First-principles data

Compound & System & Theory & Remark & Result \\
\hline
amorphous Ga-Zn oxide (Ga:Zn = 1:1) & O atom (bonded to 2 Ga and 2 Zn; to 2 Ga and 1 Zn without the defect; 2.49 Å from the defect) at an O vacancy holding one H (charge -1; as H on metal; the missing O was bonded to 2 Ga and 1 Zn; nearest metals Zn at 1.7 Å, Ga at 1.9 Å, Zn at 2.5 Å, Zn at 3.0 Å and Ga at 3.1 Å) & LAK on r2SCAN geometries & such values missed their lab check; a learned potential made the glass; metals trap two of the electrons; includes a lasting rearrangement of the glass & oxygen-17 quadrupolar coupling C_Q 1.66 MHz \\
amorphous In-Ga-Zn oxide (In:Ga:Zn = 5:1:6) & O atom (bonded to 1 Ga and 3 Zn at 1.82 to 2.09 Å), defect-free, quenched sample 7 & LAK on r2SCAN geometries & such values missed their lab check; a learned potential made the glass & oxygen-17 quadrupolar coupling C_Q -3.45 MHz \\
amorphous InGaO_x (In/Ga = 1/5) & O atom (bonded to 1 In and 2 Ga at 1.81 to 2.08 Å), quenched sample no. 8, free of defects & LAK on r2SCAN geometries & such values missed their lab check; a learned potential made the glass & oxygen-17 quadrupolar coupling C_Q 5.72 MHz \\
amorphous In-Ga oxide (In:Ga = 2:1) & O atom (bonded to 1 In and 2 Ga; 3.44 Å from the defect) at interstitial H (charge +1; as a hydroxyl; nearest metals In at 2.6 Å, In at 2.8 Å, In at 2.8 Å, Ga at 3.3 Å and In at 3.6 Å) & HSE06 on r2SCAN geometries & such values missed their lab check; a learned potential made the glass & oxygen-17 quadrupolar coupling C_Q 5.87 MHz \\
amorphous GaZnO_x (Ga/Zn = 5/1) & O atom (bonded to 2 Ga and 1 Zn; 3.24 Å from the defect) at an O vacancy holding one H (charge -1; as H on metal; the missing O was bonded to 3 Ga; nearest metals Ga at 1.6 Å, Ga at 2.1 Å, Ga at 2.2 Å, Zn at 3.2 Å and Ga at 3.6 Å) & r2SCAN & such values missed their lab check; a learned potential made the glass; metals trap two of the electrons & oxygen-17 quadrupolar coupling C_Q 5.93 MHz; electric field gradient asymmetry parameter 0.45 \\
amorphous In-Ga oxide (In:Ga = 1:2) & O atom (bonded to 2 In and 2 Ga; 3.47 Å from the defect) at interstitial H (charge +1; as a hydroxyl; nearest metals Ga at 2.5 Å, Ga at 2.6 Å, Ga at 2.8 Å, Ga at 2.9 Å and In at 3.1 Å) & LAK on r2SCAN geometries & such values missed their lab check; a learned potential made the glass; includes a lasting rearrangement of the glass & oxygen-17 quadrupolar coupling C_Q 2.71 MHz \\
amorphous In-Ga-Zn-O (In:Ga:Zn = 5:1:3) & O atom (bonded to 3 In at 2.08 to 2.10 Å), quenched sample no. 6, free of defects & LAK on r2SCAN geometries & such values missed their lab check; a learned potential made the glass & oxygen-17 quadrupolar coupling C_Q 3.79 MHz \\
amorphous In-Ga-Zn-O (In:Ga:Zn = 1:3:2) & O atom (neighbours Ga at 1.91 Å (which has 5 O), Ga at 1.92 Å (4 O), Zn at 1.97 Å (4 O), Ga at 2.28 Å (5 O); 3.67 Å from the defect) at interstitial H (charge -1; as H on metal; nearest metals Ga at 1.8 Å, Zn at 1.8 Å, Zn at 2.8 Å, In at 2.9 Å and Ga at 3.1 Å) & LAK on r2SCAN geometries & such values missed their lab check; a learned potential made the glass; usually not the lowest form at this charge; the sign means little, as η is near 1 & oxygen-17 quadrupolar coupling C_Q 3.30 MHz; electric field gradient asymmetry parameter 0.99 \\
a-InGaZnO$_4$ cooled at a rate of 3 × 10¹² K/s & O atom (bonded to 1 In and 3 Zn at 1.97 to 2.08 Å), quenched sample no. 6, free of defects & r2SCAN with semicore states & such values missed their lab check; a learned potential made the glass & oxygen-17 quadrupolar coupling C_Q -2.57 MHz \\
amorphous Ga2O3 & O atom (neighbours Ga at 1.89 Å (which has 4 O), Ga at 1.91 Å (4 O), Ga at 2.01 Å (5 O); 1.68 Å from the defect) at an O vacancy (charge +2; the missing O was bonded to 3 Ga; nearest metals Ga at 1.6 Å, Ga at 2.0 Å, Ga at 2.1 Å, Ga at 3.6 Å and Ga at 3.6 Å) & r2SCAN & such values missed their lab check; a learned potential made the glass; includes a lasting rearrangement of the glass & oxygen-17 quadrupolar coupling C_Q 6.46 MHz; electric field gradient asymmetry parameter 0.35 \\
a-In$_2$O$_3$ & O atom (bonded to 4 In at 2.17 to 2.31 Å), quenched sample no. 6, free of defects & r2SCAN with semicore states & such values missed their lab check; a learned potential made the glass & oxygen-17 quadrupolar coupling C_Q -1.80 MHz \\
amorphous In-Ga-Zn-O (In:Ga:Zn = 2:1:3) & O atom (bonded to 3 In and 1 Zn; to 3 In without the defect; 3.62 Å from the defect) at an O vacancy holding two H (charge +2; as one H on metal and a hydroxyl; the missing O was bonded to 2 In and 2 Zn; nearest metals In at 2.1 Å, In at 2.2 Å, Zn at 2.6 Å, Zn at 3.1 Å and Zn at 3.2 Å) & HSE06 on r2SCAN geometries & such values missed their lab check; a learned potential made the glass & oxygen-17 quadrupolar coupling C_Q 1.17 MHz \\
amorphous In-Ga-Zn-O (In:Ga:Zn = 2:3:1) & O atom (bonded to 2 Ga and 1 Zn; 2.65 Å from the defect) at an O vacancy (charge +2; the missing O was bonded to 1 In and 2 Ga; nearest metals Ga at 1.9 Å, In at 2.0 Å, Ga at 2.2 Å, In at 2.9 Å and Ga at 3.6 Å) & r2SCAN & such values missed their lab check; a learned potential made the glass; includes a lasting rearrangement of the glass & oxygen-17 quadrupolar coupling C_Q 5.60 MHz; electric field gradient asymmetry parameter 0.81 \\
amorphous InZnO_x (In/Zn = 1/3) & O atom (bonded to 1 In and 3 Zn; 3.94 Å from the defect) at an O vacancy (charge 0; the missing O was bonded to 2 In and 1 Zn; nearest metals Zn at 1.2 Å, In at 1.9 Å, In at 2.1 Å, Zn at 3.2 Å and Zn at 3.4 Å) & LAK on r2SCAN geometries & such values missed their lab check; a learned potential made the glass; the sign means little, as η is near 1 & oxygen-17 quadrupolar coupling C_Q -2.74 MHz \\
amorphous InZnO_x (In/Zn = 2/1) & O atom (of a hydroxyl; neighbours Zn at 2.06 Å (which has 4 O), In at 2.19 Å (6 O); H at 0.995 Å; 1.0 Å from the defect) at interstitial H (charge -1; as a hydroxyl; nearest metals Zn at 2.4 Å, In at 2.8 Å, In at 2.9 Å, In at 3.0 Å and In at 3.1 Å) & r2SCAN & such values missed their lab check; a learned potential made the glass; metals trap two of the electrons, and in HSE06 such forms are almost never as stable as charge +1 & oxygen-17 quadrupolar coupling C_Q -4.57 MHz; electric field gradient asymmetry parameter 0.41 \\
amorphous InZnO_x (In/Zn = 1/2) & O atom (bonded to 1 In and 3 Zn; 2.73 Å from the defect) at an O vacancy holding one H (charge +1; as H on metal; the missing O was bonded to 1 In and 3 Zn; nearest metals Zn at 1.7 Å, Zn at 2.0 Å, Zn at 2.3 Å, In at 2.8 Å and In at 3.1 Å) & r2SCAN & such values missed their lab check; a learned potential made the glass; includes a lasting rearrangement of the glass; the sign means little, as η is near 1 & oxygen-17 quadrupolar coupling C_Q -2.37 MHz; electric field gradient asymmetry parameter 0.91 \\